DFT results

* Al4 Ni1 Sn1 (P4/mmm): r²SCAN calculated band gap 0.00 eV
* In5Cu (P-3m1): HSE volume 23.9 Å³ per atom
* Li2BaBiP (I4mm): r²SCAN density of states within about 0.2 eV of the Fermi level 0.064 states/eV per atom
* Al1 Ga1 N2 (R3m), ε_biax = +1.2% in the (0001) plane: CHGNet 0.3.0 (machine-learned potential) volume 11.3 Å³ per atom
* Ge2 Pb1 Pt3 Ti3 (I4̄m2): WC volume 18.4 Å³ per atom
* Cs4 Cu1 O2 Rb1 Te1 (P4/mmm): HSE calculated band gap 1.95 eV
* La2 Se3 (P3̄m1): GGA-PBEsol (remark: without LO-TO splitting) highest zone-center phonon 175 cm⁻¹
* Al3 P2 Sb1 (I4̄m2), ε_biax = +1% in the (001) plane: GGA-PBEsol energy relative to the unstrained cell 1.497 meV/atom, mean in-plane stress, positive in tension 1.040 GPa
* SrRh2As2 (I4/mmm): HSE12s density of states within about 0.2 eV of the Fermi level 0.352 states/eV per atom
* Rb (I4/mmm): r²SCAN (remark: doubtful) lattice constant a 5.788 Å
* Ga2 In2 N5 Y1 (Imm2), same cell size and shape as ScIn₂Ga₂N₅: r²SCAN+D3(BJ)-ATM+SOC calculated band gap 0.96 eV
* AlB2-type VB₂ (P6/mmm): PET-OMAD-S (machine-learned potential) formation energy -0.80 eV per atom; vs measured: formation enthalpy -203.9 kJ/mol (hexagonal)
* Mo5 Nb1 (Cmmm): r²SCAN density of states within about 0.2 eV of the Fermi level 0.500 states/eV per atom
* Br6 Fr2 K1 Y1 (Fm3̄m): GGA-PBEsol formation energy -1.97 eV per atom
* Co2 La1 Sb2 (Fmmm): WC magnetic moment 0.35 μB per atom
* In2Al2As3Sb (R3m), +3% uniaxial strain along [1-100], other dimensions held: GGA-PBEsol (remark: without LO-TO splitting) highest zone-center phonon 338 cm⁻¹